DFT results

[r2SCAN (VASP, relaxed)] sample 9 of the junction between Si0.5Ge0.5 and amorphous Ti0.50(Si,Ge)0.50 with Ga in place of Ge (atomic layer 1, site 4, first coordination shell: 3 Ti, 2 Ge, 1 Si): bulk-to-site segregation energy = -0.532 eV, change in electron Schottky barrier height = 0.137 eV, added volume ΔV from the dopant = -2.62 Å³
[the mean of r2SCAN and BEEF-vdW] O* on +1.7%-strained Cu/Cu/Ni(111): ΔE_ads(O, θ = 1/4 ML) = -1.52 eV, E_ads(O) from 1/4 to 1/2 ML = -0.0918 eV, ΔE_ads(O, 1/2 → 1 ML) = 1.30 eV, work function change at 1/4 ML = 1.08 eV, O–surface stretching frequency at 1/4 ML = 479 cm⁻¹, ΔE for exchanging the top two layers in the presence of oxygen = 0.00 eV per atom
[PET-MAD (a learned potential)] elementary carbon diffusion step along Sn–O–Si²⁺ at the interface of SiO2 with Si(001) (model B, strained by +4.0%, tin occupying a Si²⁺ position, crossing bridge 12 with a Si–O–Si bond angle of 142 degrees): energy of formation relative to the atom in the silicon crystal = 3.54 eV, E_final − E_initial for the jump = -0.390 eV
[PET-MAD (a learned potential)] Pd hopping along Si⁰-Si³⁺-S(for O) at a Si(111)/SiO2 interface, model E (entry 1: Si-Si 2.33 Å, Si-O-Si 114°) at -1.5% strain: energy of formation relative to the atom in the silicon crystal = 3.76 eV, diffusion barrier = 0.178 eV
[r2SCAN (CP2K, on a learned potential's structure)] a Σ17(410) grain boundary in Cu with S in hole 1 and S in hole 3: GB resistance-area product (RA) = 1.079 fΩ m²
[PET-MAD (a learned potential)] Ru (20-21) grain boundary with co-segregated O (interstitial position 1) and S (interstitial position 3): segregation energy per defect = -0.686 eV, EGB = -0.0936 J/m², excess volume per unit grain boundary area = 0.988 Å
[r2SCAN meta-GGA] molybdenum Σ5(310) boundary with an interstitial sulfur impurity at site #3: segregation energy per defect = -2.78 eV, EGB = -0.996 J/m², excess volume per unit grain boundary area = 0.796 Å, GB resistance-area product (RA) = 1.408 fΩ m²
[kinetic Monte Carlo on the mean of r2SCAN and BEEF-vdW] oxygen on the Pt(111)-supported Ru monolayer following 3 L O2 exposure at 350 K: oxygen coverage = 0.29 ML
[PET-MAD (a learned potential, unrelaxed)] substitutional S on Si site 2 (2 Ti and 3 Si neighbors) in layer 1 of the a-Ti0.50Si0.50/Si interface (sample 6): bulk-to-site segregation energy = -1.24 eV
[CCSD(T) at the basis limit] reaction in which SiH(NH2) inserts into the bond between H3Ge and fluorine: BE of the complex = 9.46 kJ/mol, energy barrier of the insertion reaction = 9.92 kJ/mol, energy change of the reaction = -263.20 kJ/mol
[PET-MAD (a learned potential)] Se jump along the O-Si⁴⁺-O unit at site 21, with Si-O-Si bond angles of 150° and 141°, in SiO2/Si(001) interface model B at an applied strain of -1.5%: E_final − E_initial for the jump = -0.854 eV, diffusion barrier = 0.358 eV
[kinetic Monte Carlo on r2SCAN (VASP)] oxygen on a monolayer of Pt on Ir(111), after 1000 L of O2 at 250 K: oxygen coverage = 0.00 ML